DFT results

PET-OMat-S (machine-learned potential) predicts that CaAuInGa [Cmc21] has an E_f of -0.55 eV/atom.
HSE predicts that Ni3V2O8 [Cmce] (remark: doubtful: it includes the strain energy of another functional's geometry) has an E_f of -2.07 eV/atom.
GGA-PBEsol predicts that W3MoGe2Si6 [C2/m] has an E_f of -0.37 eV/atom.
GGA-PBEsol gives orthorhombic Ni3Rh2 [Immm, #71] an E_f of 0.06 eV/atom.